Calculated properties

The reaction NH2(surface) + HCl(g) → Cl(surface) + NH3(g) on GaN(10-10), with one NH2 on each top Ga and one H on each top N, after replacing 2.0 NH2 per nm² by Cl (0.99 nm² cell) was studied in rev-vdW-DF2//r2SCAN+rVV10 (remark: not checked against measurements), where its mean ΔE_rxn from zero up to this coverage equals -1.10 eV and its ΔEr averaged over the coverage interval starting at 1.0 nm⁻² and ending at this coverage equals -1.10 eV.

Within r2SCAN+rVV10, the reaction F(g) → F(surface) on clean Rh(100) surface after uptake of 10.5 F atoms/nm² (1.15 nm² cell) (remark: this method missed its lab check; its electronic state is in doubt) is found to have a mean ΔE_rxn from zero up to this coverage of -3.80 eV.

The reaction F(g) → F(surface) on clean Ru(10-10) surface after uptake of 8.7 F atoms/nm² (0.92 nm² cell) was studied in r2SCAN+rVV10 (remark: this method missed its lab check; its electronic state is in doubt; r2SCAN+rVV10's magnetism here may be an artefact), where its mean ΔE_rxn from zero up to this coverage equals -4.26 eV.

Within r2SCAN+rVV10, the reaction HI(g) → I(surface) + 1/2 H2(g) on I-adsorbed Ge(100) (θ = 12.5 I/nm², clean starting surface: p(2×2), buckled dimers) (1.28 nm² cell) (remark: this method missed its lab check on metals; a lower structure may exist; a rebuilt layer, which a real surface needn't reach) is found to have a mean ΔE_rxn from zero up to this coverage of -0.95 eV.